{"formula": "CuAl2S4", "case": "neutral copper-site vacancy (V_Cu) in a sheet, pure-element reservoirs, 28-atom supercell", "xc": "DFT-PBEsol", "remark": "doubtful: a reported test of magnetic order or of stability may not show what is said of it", "formation energy [eV]": 0.0}